First-principles data

silicon (Si), bismuth–selenium complex (Bi_Si–Se_Si), net spin 0 μB at charge +1 and 1 μB at charge 0 | HISS (remark: it has rearranged away from the named sites) | mass-weighted displacement ΔQ between the charge states (+1/0) 0.83 amu^½ Å | largest displacement of an atom between the charge states (+1/0) 0.07 Å
bixbyite indium oxide (Ia-3, cubic), substitutional zinc impurity at the indium site (Zn_In), on the In site with 6 O neighbours at a mean 2.19 Å, net spin 2 μB at charge +1 and 1 μB at charge 0 | DD-r2SCAN (remark: the same atoms are lower as another defect) | mass-weighted displacement ΔQ between the charge states (+1/0) 3.32 amu^½ Å | largest displacement of an atom between the charge states (+1/0) 0.27 Å
low quartz (silica), germanium–zirconium complex (Ge_Si–Zr_Si), net spin 0 μB at charge 0 and 1 μB at charge -1 | HSE (remark: the same atoms are lower as another defect; the pair isn't bound at some charges) | mass-weighted displacement ΔQ between the charge states (0/-1) 8.91 amu^½ Å | largest displacement of an atom between the charge states (0/-1) 0.80 Å
interstitial O near the interface of SiO2 on 4H-SiC(11-20), 1.4 Å into the 4H-SiC from interface 1, bonded to 2 Si at charge +2, bonded to 3 Si at charge -2 | HSE (remark: one site in one model; one charge is only metastable; includes a wider rearrangement of the stack; the defect moves or rebonds away from this site; this method missed its lab check; includes rebonding) | mass-weighted displacement ΔQ between the charge states (0/-2) 6.5 amu^½ Å
O vacancy close to the Ge(001)/Al₂O₃ interface, 6.0 Å into the amorphous Al2O3 from interface 1, the upper (001) face of Ge against Al2O3, at a site bonded to 3 Al | HSE (remark: one site in one model; one charge is only metastable; includes a wider rearrangement of the stack; not converged with the cell's size; a lower structure may be missing; this method missed its lab check; includes rebonding) | mass-weighted displacement ΔQ between the charge states (+2/0) 21.5 amu^½ Å
HfSiO4 (I41/amd), Sc on Hf's site, net spin 1 μB at charge 0 and 0 μB at charge -1 | DD-r2SCAN (remark: the same atoms are lower as another defect) | mass-weighted displacement ΔQ between the charge states (0/-1) 2.98 amu^½ Å | largest displacement of an atom between the charge states (0/-1) 0.24 Å
wurtzite AlN (P63mc), B on Al's site next to interstitial H, net spin 1 μB at charge 0 and 0 μB at charge -1, in a metastable form at charge -1 | DD-r2SCAN (remark: one charge is never the lowest (negative U)) | mass-weighted displacement ΔQ between the charge states (0/-1) 1.52 amu^½ Å | largest displacement of an atom between the charge states (0/-1) 0.16 Å
bromellite (beryllium oxide), oxygen vacancy defect (Vac_O), net spin 1 μB at charge -1 and 0 μB at charge -2 | DD-r2SCAN (remark: one charge is never the lowest (negative U)) | mass-weighted displacement ΔQ between the charge states (-1/-2) 3.48 amu^½ Å | largest displacement of an atom between the charge states (-1/-2) 0.58 Å
hexagonal lanthanum oxide, substitutional chromium impurity at the lanthanum site (Cr_La), net spin 0 μB at charge +3 and 1 μB at charge +2 | HSE | mass-weighted displacement ΔQ between the charge states (+3/+2) 3.21 amu^½ Å | largest displacement of an atom between the charge states (+3/+2) 0.25 Å
H at an interstitial site near the interface between the MoS₂ monolayer and its amorphous SiO₂ overlayer, 0.4 Å into the monolayer MoS2 from interface 1, bonded to 1 O at charge +1, bonded to 1 S at charge -1 | HSE06+D3(BJ) (remark: one site in one model; includes a wider rearrangement of the stack; its depth differs with its charge; this method missed its lab check; includes rebonding) | mass-weighted displacement ΔQ between the charge states (+1/-1) 6.6 amu^½ Å
disilicon dinitride oxide (Si₂N₂O) (Cmc2₁, orthorhombic), substitutional bismuth impurity at the silicon site (Bi_Si), net spin 1 μB at charge 0 and 0 μB at charge -1 | r²SCAN | mass-weighted displacement ΔQ between the charge states (0/-1) 5.07 amu^½ Å | largest displacement of an atom between the charge states (0/-1) 0.54 Å
zinc-blende silicon carbide, substitutional cobalt impurity at the silicon site (Co_Si), net spin 4 μB at charge -1 and 3 μB at charge -2 | HSE (remark: the spin is unsure) | mass-weighted displacement ΔQ between the charge states (-1/-2) 0.47 amu^½ Å | largest displacement of an atom between the charge states (-1/-2) 0.04 Å
near-interface Ga vacancy in a pseudomorphic Al₀.₂₅Ga₀.₇₅N/GaN(0001) heterostructure, 1.6 Å into the GaN from interface 2, the N face, (000-1), of GaN against Al0.25Ga0.75N, at a site bonded to 4 N | HSE (remark: one site in one model; the defect moves or rebonds away from this site; this method missed its lab check; includes rebonding) | mass-weighted displacement ΔQ between the charge states (+3/0) 11.5 amu^½ Å
tetragonal SrTiO3 (I4/mcm), Cr on Ti's site, net spin 2 μB at charge 0 and 3 μB at charge -1 | DD-r2SCAN (remark: depends on the cell's size; may include a distortion of the host itself) | mass-weighted displacement ΔQ between the charge states (0/-1) 2.29 amu^½ Å | largest displacement of an atom between the charge states (0/-1) 0.14 Å
baddeleyite-type hafnium oxide, magnesium–titanium complex (Mg_Hf–Ti_Hf), net spin 0 μB at charge 0 and 1 μB at charge -1, in a metastable form at charge 0 | HSE (remark: may be a broken-symmetry spin state; one charge is never the lowest (negative U)) | mass-weighted displacement ΔQ between the charge states (0/-1) 3.53 amu^½ Å | largest displacement of an atom between the charge states (0/-1) 0.17 Å
an O dangling bond (backed by two Hf) near the interface of amorphous HfO2 on monolayer WS2, 1.2 Å into the amorphous HfO2 from interface 1 | HSE06+D3(BJ) (remark: one site in one model; one charge is only metastable; the glass itself may hold the carrier; this method missed its lab check; includes rebonding) | mass-weighted displacement ΔQ between the charge states (+1/-1) 14.6 amu^½ Å